First-principles data

Task: estimate the DFT (r2SCAN) result for CuHfP$_{2}$ (P4/nmm, No. 129).
Answer: theoretical band gap 0.00 eV

Task: estimate the DFT (r2SCAN) result for Co$_{3}$Ga$_{4}$Mn (P4/mmm, No. 123) (+2% strain applied along the [001] axis).
Answer: theoretical band gap 0.00 eV

Task: estimate the DFT (r2SCAN) result for ordered MgS$_{0.25}$Te$_{0.75}$ (Cm, No. 8).
Answer: theoretical band gap 2.56 eV

Q: What does hybrid DFT (HSE06) give for CoPt2NiSi2 (R3m) (+1.5% biaxial strain in the (0001) plane, other dimensions held)?
A: The theoretical band gap is 0.00 eV.

Q: What does rMGGAC give for AlIn$_{2}$N$_{3}$ (P3m1, No. 156) (biaxially strained by -1% in the (0001) plane)?
A: The theoretical band gap is 0.85 eV.

Task: estimate the HISS result for ordered Sr$_{0.2}$Ca$_{0.8}$O (C2/m, No. 12) (+1.6% (001) biaxial strain, out-of-plane dimension fixed).
Answer: theoretical band gap 5.95 eV

Task: estimate the HISS result for Nb2Tl (I4/mmm).
Answer: theoretical band gap 0.00 eV

Q: What does hybrid DFT (HSE06) give for AlB$_{2}$N$_{3}$ (I$\bar{4}$m2, No. 119) (+1% (001) biaxial strain, out-of-plane dimension fixed)?
A: The theoretical band gap is 4.59 eV.

Q: What does CAM-B3LYP give for Tl2MnSnSe4 (I-42m)?
A: The theoretical band gap is 3.74 eV.

Task: estimate the hybrid DFT (HSE06) result for Ge$_{2}$Si$_{3}$Sn (I$\bar{4}$m2, No. 119).
Answer: theoretical band gap 0.76 eV

Q: What does LC-ωPBE give for MgBeZn2S4 (P3m1)?
A: The theoretical band gap is 9.02 eV.

Q: What does revTPSS give for GeO$_{4}$Ti (Pmmm, No. 47)?
A: The theoretical band gap is 1.58 eV.

Q: What does hybrid DFT (HSE06) give for galena (PbS) (Fm-3m)?
A: The theoretical band gap is 0.99 eV.
When it is measured, the band gap is 0.4 eV (galena).

Task: estimate the DFT-PBEsol result for Ti3GaN (Pm-3m).
Answer: theoretical band gap 0.00 eV

Task: estimate the DFT (r2SCAN) result for AgCaO$_{4}$Sb (I$\bar{4}$, No. 82).
Answer: theoretical band gap 1.44 eV

Task: estimate the PBEsol+SOC result for Al$_{2}$HfMn$_{3}$ (P4/mmm, No. 123).
Answer: theoretical band gap 0.00 eV